Calculated properties

Formula	Symmetry	System	Theory	Remark	Result
amorphous In-Zn mixed oxide with a molar In-to-Zn ratio of 1:5	-	Zn atom (bonded to 4 O; 3.43 Å from the defect) (the higher in shift of 2 such) at an O vacancy holding two H (charge 0; as two H on metals; the missing O was bonded to 3 In; nearest metals In at 2.0 Å, In at 2.3 Å, In at 2.8 Å, Zn at 3.5 Å and Zn at 3.6 Å)	DFT (r2SCAN)	not checked against measurements; a learned potential made the glass; with the core hole its sign may differ	initial-state Zn 1s binding-energy shift (relative to its element's mean in the defect-free film) 0.27 eV; initial-state Zn 1s binding-energy shift (relative to the same atom without the defect) -0.11 eV
Sr<sub>3</sub>Ti<sub>2</sub>O<sub>7</sub> (Ruddlesden-Popper)	-	(001) film at +2% biaxial strain, space group Cmc21, the ideal Ruddlesden-Popper cell's axes a ≤ b	DFT (LDA)	the same calculation in r2SCAN+rVV10 missed its lab check; functionals give different space groups; the cell is polar, so this may be a frozen ferroelectric's response; r2SCAN+rVV10 missed a lab check of how strain shifts anatase's soft mode	soft-mode frequency along a 89 cm-1; soft-mode frequency along b 89 cm-1; soft-mode frequency along c 201 cm-1; soft-mode share of the ionic permittivity along a 0.25; soft-mode share of the ionic permittivity along b 0.25; soft-mode share of the ionic permittivity along c 0.27
hydroxylated monoclinic ZrO<sub>2</sub>(-111) with 4.5 bridging OH nm⁻²	-	MoO2Cl2 adsorbed on a full inhibitor layer of aniline (bound by aniline + OH* → C6H6N* + H2O; 2.3 per nm²), less one molecule per cell,, 1.33 nm² periodic slab model	r²SCAN+rVV10	not checked against measurements; includes a rearrangement of the surface	molecular adsorption energy (negative if bound) -2.16 eV
InGaZnO<sub>4</sub> in the amorphous phase	-	O atom (bonded to 1 In, 1 Ga and 2 Zn; 2.99 Å from the defect) at an O vacancy holding two H (charge +2; as one H on metal and a hydroxyl; the missing O was bonded to 3 In and 1 Zn; nearest metals Zn at 1.7 Å, In at 2.2 Å, In at 2.3 Å, In at 2.5 Å and Zn at 3.0 Å)	LAK on r²SCAN geometries	such values missed their lab check; a learned potential made the glass	quadrupole coupling C_Q of ¹⁷O 3.65 MHz
amorphous HfO<sub>2</sub> with 6.7 OH groups/nm²	-	O atom (in Cl4MoO; bonded to Mo) of reacted MoOCl4 (split into Cl3MoO (on O) and Cl (on Hf)), coverage 0.84 × 10¹⁴ cm⁻²	r²SCAN ΔSCF on r²SCAN+rVV10 geometries	not checked against measurements; one small patch, and a learned potential made the glass; other products may be lower; less sure, as electrons probably drifted into a level that the hole pulls down	core-level O 1s binding-energy shift (relative to O bonded to Mo in gaseous MoOCl4) -2.98 eV; final-state (screening) part of the O 1s shift (relative to O bonded to Mo in gaseous MoOCl4) -1.06 eV
bare RuAl (110) substrate	-	surface Ru atom (bonded to 6 Al and 4 Ru, and to Ti of the adsorbate; 0.1 Å below the adsorbate-free surface's top heavy atom) beside intact adsorbed TiBr4, coverage 1.00 × 10¹⁴ cm⁻²	RPBE ΔSCF on r²SCAN+rVV10 geometries	its lab check passed, but had no case like this; partly dissociated, with a bond stretched by over 18%; at best metastable, as a reacted form is lower	core-level Ru 3d5/2 binding-energy shift (relative to the substrate's own line) 0.48 eV
CuAu-ordered GaAlAs2	P-4m2	C on Al's site, an ordered alloy	DFT (r2SCAN)	-	distance from the C atom to its nearest neighbour, As (charge +1) 2.10 Å; displacement of the C atom from the lattice site (charge +1) 0.01 Å; distance from the C atom to its nearest neighbour, As (charge 0) 2.14 Å; displacement of the C atom from the lattice site (charge 0) 0.01 Å; distance from the C atom to its nearest neighbour, As (charge -1) 2.00 Å; displacement of the C atom from the lattice site (charge -1) 1.15 Å
amorphous In-Ga-Zn-O (In:Ga:Zn = 1:3:2)	-	O atom (bonded to 1 In and 2 Ga at 1.84 to 2.09 Å), defect-free, melt-quenched sample 4	LAK on r²SCAN geometries	such values missed their lab check; a learned potential made the glass	quadrupole coupling C_Q of ¹⁷O 5.09 MHz